[DD-r2SCAN] zinc-blende GaP (space group F-43m), Ni on Ga's site, net spin 2 μB at charge -1 and 1 μB at charge -2: mass-weighted displacement ΔQ between the charge states (-1/-2) = 1.90 amu^½ Å, largest displacement of an atom between the charge states (-1/-2) = 0.13 Å
[HSE06 hybrid DFT] hexagonal boron nitride, antisite nitrogen on the boron sublattice (N_B), spin-polarized, total moment 1 μB at charge state +1 and 0 μB at charge state 0: mass-weighted displacement ΔQ between the charge states (+1/0) = 1.79 amu^½ Å, largest displacement of an atom between the charge states (+1/0) = 0.41 Å
[HSE06 hybrid DFT] O interstitial near the amorphous HfO₂/amorphous Al₂O₃ interface, host: amorphous Al₂O₃, depth from interface 1: 1.9 Å, coordination at charge +2: 1 Al + 2 Hf, at charge -2: 2 Al + 1 Hf (remark: one site in one model; the defect moves or rebonds away from this site; not converged with the cell's size; its depth differs with its charge; this method missed its lab check; includes rebonding): mass-weighted displacement ΔQ between the charge states (0/-2) = 18.9 amu^½ Å
[HISS] alpha-quartz SiO2 (space group P3221), Ge on Si's site next to Zr on Si's site, net spin 0 μB at charge 0 and 1 μB at charge -1 (remark: the same atoms are lower as another defect; the pair isn't bound at some charges): mass-weighted displacement ΔQ between the charge states (0/-1) = 9.49 amu^½ Å, largest displacement of an atom between the charge states (0/-1) = 0.83 Å
[r2SCAN meta-GGA] hexagonal gallium nitride, iron-fluorine pair (Fe_Ga–Fᵢ), spin magnetic moments of 3 and 4 μB in charge states +1 and 0, respectively, metastable in charge state 0 (remark: the same atoms are lower as another defect; may be a broken-symmetry spin state; the pair isn't bound at some charges): mass-weighted displacement ΔQ between the charge states (+1/0) = 3.13 amu^½ Å, largest displacement of an atom between the charge states (+1/0) = 0.34 Å
[DD-r2SCAN] carbon (C) (space group Fd3̄m, #227), aluminum-hydrogen pair (Al_C–Hᵢ), spin-polarized, total moment 1 μB at charge state -1 and 0 μB at charge state -2 (remark: the pair isn't bound at some charges): mass-weighted displacement ΔQ between the charge states (-1/-2) = 0.52 amu^½ Å, largest displacement of an atom between the charge states (-1/-2) = 0.16 Å
[HSE06 hybrid DFT] ferroelectric orthorhombic hafnium oxide, zirconium replacing hafnium (Zr_Hf), spin-polarized, total moment 0 μB at charge state 0 and 1 μB at charge state -1: mass-weighted displacement ΔQ between the charge states (0/-1) = 2.04 amu^½ Å, largest displacement of an atom between the charge states (0/-1) = 0.19 Å
[HSE06 hybrid DFT] wurtzite zinc oxide (space group P6₃mc, #186), arsenic replacing zinc (As_Zn), spin-polarized, total moment 1 μB at charge state +2 and 0 μB at charge state +1 (remark: one charge is never the lowest (negative U)): mass-weighted displacement ΔQ between the charge states (+2/+1) = 6.80 amu^½ Å, largest displacement of an atom between the charge states (+2/+1) = 1.12 Å
[DD-r2SCAN] cubic yttrium oxide (space group Ia3̄, #206), nitrogen replacing oxygen (N_O), spin-polarized, total moment 0 μB at charge state +1 and 1 μB at charge state 0 (remark: one charge is never the lowest (negative U); the spin is unsure): mass-weighted displacement ΔQ between the charge states (+1/0) = 5.57 amu^½ Å, largest displacement of an atom between the charge states (+1/0) = 0.81 Å
[r2SCAN meta-GGA] silicon-I, antimony-silicon pair (Sb_Si–Siᵢ), spin-polarized, total moment 1 μB at charge state +2 and 0 μB at charge state +1 (remark: it has rearranged away from the named sites; the pair isn't bound at some charges): mass-weighted displacement ΔQ between the charge states (+2/+1) = 2.03 amu^½ Å, largest displacement of an atom between the charge states (+2/+1) = 0.31 Å
[HSE06 hybrid DFT] periclase (magnesium oxide), osmium replacing magnesium (Os_Mg), spin-polarized, total moment 0 μB at charge state 0 and 1 μB at charge state -1: mass-weighted displacement ΔQ between the charge states (0/-1) = 2.09 amu^½ Å, largest displacement of an atom between the charge states (0/-1) = 0.26 Å
[r2SCAN meta-GGA] bromellite (beryllium oxide), fluorine replacing oxygen (F_O), spin-polarized, total moment 0 μB at charge state +1 and 1 μB at charge state 0 (remark: one charge is never the lowest (negative U)): mass-weighted displacement ΔQ between the charge states (+1/0) = 2.69 amu^½ Å, largest displacement of an atom between the charge states (+1/0) = 0.51 Å
[DD-r2SCAN] sinoite (disilicon dinitride oxide), cobalt replacing silicon (Co_Si), spin-polarized, total moment 5 μB at charge state 0 and 4 μB at charge state -1: mass-weighted displacement ΔQ between the charge states (0/-1) = 1.16 amu^½ Å, largest displacement of an atom between the charge states (0/-1) = 0.13 Å
[HSE06 hybrid DFT] beta-Si3N4 (space group P63/m), B on Si's site next to O on N's site, on the N site with 3 Si neighbours at a mean 1.74 Å, net spin 1 μB at charge -1 and 0 μB at charge -2, in a metastable form at charge -2 (remark: one charge is never the lowest (negative U); the pair isn't bound at some charges): mass-weighted displacement ΔQ between the charge states (-1/-2) = 2.19 amu^½ Å, largest displacement of an atom between the charge states (-1/-2) = 0.20 Å
[HSE06 hybrid DFT] ordered Hf₀.₅Zr₀.₅O₂ (space group Pc, #7), germanium replacing hafnium (Ge_Hf), spin-polarized, total moment 1 μB at charge state -1 and 0 μB at charge state -2 (remark: one charge is never the lowest (negative U)): mass-weighted displacement ΔQ between the charge states (-1/-2) = 2.17 amu^½ Å, largest displacement of an atom between the charge states (-1/-2) = 0.17 Å
[HISS] zinc-blende gallium arsenide (space group F4̄3m, #216), antisite gallium on the arsenic sublattice (Ga_As), spin-polarized, total moment 0 μB at charge state 0 and 1 μB at charge state -1 (remark: the spin is unsure): mass-weighted displacement ΔQ between the charge states (0/-1) = 4.02 amu^½ Å, largest displacement of an atom between the charge states (0/-1) = 0.38 Å
[r2SCAN meta-GGA] diamond-cubic germanium (space group Fd3̄m, #227), carbon-carbon pair (C_Ge–C_Ge), spin magnetic moments of 0 and 1 μB in charge states -2 and -3, respectively, metastable in charge state -2 (remark: the pair isn't bound at some charges): mass-weighted displacement ΔQ between the charge states (-2/-3) = 1.70 amu^½ Å, largest displacement of an atom between the charge states (-2/-3) = 0.08 Å
[r2SCAN meta-GGA] rutile TiO2 (space group P42/mnm), Pd on Ti's site, net spin 1 μB at charge -1 and 2 μB at charge -2 (remark: depends on the cell's size): mass-weighted displacement ΔQ between the charge states (-1/-2) = 1.51 amu^½ Å, largest displacement of an atom between the charge states (-1/-2) = 0.13 Å
[HSE06 hybrid DFT] As vacancy close to the interface between Al₂O₃ and the As-terminated In₀.₅Ga₀.₅As(001) surface, site 9.7 Å inside In₀.₅Ga₀.₅As from interface 1, where the upper (001) face of In₀.₅Ga₀.₅As, terminated by As, meets Al₂O₃, with 2 Ga and 2 In nearest neighbours (remark: one site in one model; one charge is only metastable; this method missed its lab check; includes rebonding): mass-weighted displacement ΔQ between the charge states (+3/+1) = 18.1 amu^½ Å
[HSE06 hybrid DFT] Ga interstitial near the amorphous Al₂O₃/amorphous InGaZn₄O₇ interface, 1.0 Å into amorphous InGaZn₄O₇ from interface 1, bonded to 5 O at charge +3 and to 3 O + 1 Zn at charge +1 (remark: one site in one model; one charge is only metastable; includes a wider rearrangement of the stack; the defect moves or rebonds away from this site; this method missed its lab check; includes rebonding): mass-weighted displacement ΔQ between the charge states (+3/+1) = 15.8 amu^½ Å
[r2SCAN meta-GGA] zinc-blende CdTe (space group F-43m), Ru on Cd's site, net spin 1 μB at charge +1 and 2 μB at charge 0, in a metastable form at charge 0: mass-weighted displacement ΔQ between the charge states (+1/0) = 7.70 amu^½ Å, largest displacement of an atom between the charge states (+1/0) = 0.21 Å
[HISS] wurtzite aluminum nitride (space group P6₃mc, #186), osmium replacing aluminum (Os_Al), spin-polarized, total moment 0 μB at charge state +1 and 1 μB at charge state 0: mass-weighted displacement ΔQ between the charge states (+1/0) = 1.45 amu^½ Å, largest displacement of an atom between the charge states (+1/0) = 0.14 Å
[DD-r2SCAN] zirconium silicate (ZrSiO₄) (space group I4₁/amd, #141), missing zirconium atom (v_Zr), spin-polarized, total moment 1 μB at charge state +1 and 0 μB at charge state 0: mass-weighted displacement ΔQ between the charge states (+1/0) = 2.21 amu^½ Å, largest displacement of an atom between the charge states (+1/0) = 0.19 Å
[HSE06 hybrid DFT] N vacancy near the interface of SiO₂ on polar GaN surfaces, 5.9 Å into GaN from interface 2, N-face GaN (0001̄) / SiO₂, 4-fold Ga coordination (remark: one site in one model; not converged with the cell's size; this method missed its lab check): mass-weighted displacement ΔQ between the charge states (+3/+1) = 7.8 amu^½ Å